According to r2SCAN meta-GGA, ScMgNb [P4/nmm] has a bulk elastic modulus of 66 GPa. According to r2SCAN meta-GGA, the Dy-Hg compound Dy2Hg3 [I4/mmm, no. 139] has a ρ of 12.65 g cm⁻³, an E_hull (compound itself excluded from the hull) of 52 meV/atom and a Fermi-level density of states of 0.48 per eV per atom. According to DFT (PBEsol), Ti3GeN2 [P63/mmc, no. 194] has a smallest principal value of the phonon-limited resistivity tensor at 300 K of 34.29 μΩ cm, a ratio of the largest to the smallest principal resistivity of 1.19, a phonon-limited electrical resistivity at 77 K from the Ziman formula of 2.73 μΩ cm, a phonon-limited temperature coefficient of resistivity α (300 K) of 0.446 % per K, a τ_Drude(300 K) of 10.3 fs and a plasma frequency (PBEsol) of 3.62 eV. At the r2SCAN meta-GGA level, Sr4OF6 [P42/nmc] shows a ρ of 4.13 g cm⁻³, an E_hull (compound itself excluded from the hull) of 36 meV/atom and an atomization energy per atom of 5.37 eV atom⁻¹.